When randomly distributed Ir_Ni substitutional defects in NiAl (space group Pm-3m, No. 221) (Ni-site fraction 6%, overall site fraction 2.8/100, no phonons, direction-averaged) is calculated with r2SCAN + Kubo-Greenwood on PBEsol geometries, the residual resistivity is 11.5 μΩ cm and the residual resistivity per defect concentration is 4.1 μΩ cm per % of sites.
We ran LDA + Kubo-Greenwood on PBEsol geometries on randomly distributed Ga_Al substitutional defects in Al$_3$Sc (space group Pm-3m, No. 221) (Al-site fraction 33%, overall site fraction 25.0/100, no phonons, direction-averaged) (remark: the extrapolation to zero broadening is over 20% unsure) and found that its residual resistivity is 5.6 μΩ cm and its residual resistivity per defect concentration is 0.22 μΩ cm per % of sites.
We ran r2SCAN + Kubo-Greenwood on PBEsol geometries on randomly placed Sb atoms on Si sites in TiSi2 (space group Fddd) (2.9 per 100 lattice sites, or 4% of the Si sites, atoms at rest, averaged over directions) (remark: the extrapolation to zero broadening is over 20% unsure; may be somewhat high, as the method gives the perfect crystal a resistivity too) and found that its residual resistivity is 4.6 μΩ cm and its residual resistivity per defect concentration is 1.6 μΩ cm per % of sites.
When randomly distributed O interstitials in VSi$_2$ (space group P6$_2$22, No. 180) (defect-to-lattice-site ratio 5.8:100, initial spin moments aligned parallel, no thermal displacements, directional average, majority and minority spin channels as parallel resistors) is calculated with PBEsol + Kubo-Greenwood (remark: not checked against measurements; spin mixing could raise it; the host has few or slow carriers, so it may be off severalfold; the interstitials may not be on their most stable site; another site could change it twofold or more; not fully relaxed), the residual resistivity is 198 μΩ cm and the residual resistivity per defect concentration is 34 μΩ cm per % of sites.